{"formula": "hafnium oxide", "sg": "Pca2_1, No. 29", "case": "Vac_O–Vac_Hf complex", "xc": "hybrid DFT (HSE06)", "metastable (−/2−) CTL above the VBM [eV]": 1.39, "metastable (−/2−) CTL below the CBM [eV]": 4.70}